We ran HSE06 on Bi on Si's site next to Te on Si's site in diamond cubic Si (Fd-3m) (net spin 0 μB at charge +3 and 1 μB at charge +2) (remark: one charge is never the lowest (negative U); the pair isn't bound at some charges; such values missed their lab check) and found that its full width at half maximum of the emission band at 0 K for electron capture at charge +3 is 0.06 eV.
We ran HSE06 on a Tc-on-Al substitution in 2H-AlN (N↑ − N↓ equivalent to 5 μB at q = -1 and 4 μB at q = -2) (remark: such values missed their lab check) and found that its PL band width W(0 K) for hole capture by the -2 state is 0.47 eV.
We ran DD-r2SCAN on the complex formed by a Mg-on-Hf substitution and a vacancy on the O sublattice in monoclinic HfO2 (O site with 3 Hf ligands, mean bond length 2.08 Å, net spin moment 0 μB when the charge is 0 and 1 μB when it is -1, metastable geometry at charge 0) (remark: the host also self-traps holes; such values missed their lab check) and found that its PL band width W(0 K) for hole capture by the -1 state is 0.53 eV.
When the complex formed by a N-on-As substitution and a vacancy on the As sublattice in zinc-blende GaAs (N↑ − N↓ equivalent to 0 μB at q = +3 and 1 μB at q = +2) is calculated with DD-r2SCAN (remark: one charge is never the lowest (negative U); such values missed their lab check), the full width at half maximum of the emission band at 0 K for electron capture at charge +3 is 0.12 eV.
We ran DD-r2SCAN on interstitial Ta in wurtzite GaN (P63mc, No. 186) (N↑ − N↓ equivalent to 0 μB at q = +3 and 1 μB at q = +2) (remark: the same atoms are lower as another defect; such values missed their lab check) and found that its full width at half maximum of the emission band at 0 K for electron capture at charge +3 is 0.34 eV and its PL band width W(0 K) for hole capture by the +2 state is 0.32 eV.
When Zn on Si's site in 3C-SiC (F-43m) (net spin 2 μB at charge 0 and 1 μB at charge -1) is calculated with HISS (remark: such values missed their lab check), the full width at half maximum of the emission band at 0 K for electron capture at charge 0 is 0.37 eV and the PL band width W(0 K) for hole capture by the -1 state is 0.35 eV.
When the complex formed by an Y-on-Zr substitution and interstitial H in ordered Hf0.5Zr0.5O2 (Pc, No. 7) (N↑ − N↓ equivalent to 0 μB at q = 0 and 1 μB at q = -1) is calculated with HSE06 (remark: one charge is never the lowest (negative U); the host also self-traps holes; such values missed their lab check), the PL band width W(0 K) for hole capture by the -1 state is 0.63 eV.
When As on Ga's site in beta-Ga2O3 (C2/m) (on the Ga site with 4 O neighbours at a mean 1.84 Å, net spin 0 μB at charge +2 and 1 μB at charge +1) is calculated with HISS (remark: one charge is never the lowest (negative U); the host also self-traps holes; such values missed their lab check), the PL band width W(0 K) for hole capture by the +1 state is 0.74 eV.
When Pb on Al's site in α-Al2O3 (R-3c) (net spin 0 μB at charge +1 and 1 μB at charge 0) is calculated with HISS (remark: such values missed their lab check), the full width at half maximum of the emission band at 0 K for electron capture at charge +1 is 0.72 eV and the PL band width W(0 K) for hole capture by the 0 state is 0.67 eV.
When an Al-on-As antisite defect in zinc-blende AlAs (F-43m, No. 216) (N↑ − N↓ equivalent to 0 μB at q = +4 and 1 μB at q = +3) is calculated with HISS (remark: one charge is never the lowest (negative U); such values missed their lab check), the full width at half maximum of the emission band at 0 K for electron capture at charge +4 is 0.23 eV.
When a Sb-on-Ga substitution in CuAu-I ordered In0.5Ga0.5As (P-4m2, No. 115) (N↑ − N↓ equivalent to 0 μB at q = +2 and 1 μB at q = +1) is calculated with HSE06 (remark: such values missed their lab check), the PL band width W(0 K) for hole capture by the +1 state is 0.13 eV.
When the complex formed by an Al-on-Si substitution and a vacancy on the N sublattice in β-Si3N4 (N site in a shell of 3 Si, mean radius 1.73 Å, charge states 0 and -1 with net moments of 0 μB and 1 μB respectively) is calculated with HSE06 (remark: such values missed their lab check), the full width at half maximum of the emission band at 0 K for electron capture at charge 0 is 0.56 eV and the PL band width W(0 K) for hole capture by the -1 state is 0.55 eV.